Within r²SCAN+U, CaCu3Co4O12 [Im-3] is found to have a logarithmic volume derivative of the magnetic moment of 7.84 and a bulk modulus of elasticity of 213 GPa.